First-principles data

Task: estimate the DFT-PBEsol result for TiCu₂Al [P6₃/mmc] (biaxial ε_∥ = -1.5%, (0001) plane).
Answer: density of states within about 0.2 eV of the Fermi energy 0.451 states/eV per atom, energy relative to the unstrained structure 6.837 meV per atom and average in-plane stress (tensile positive) -5.019 GPa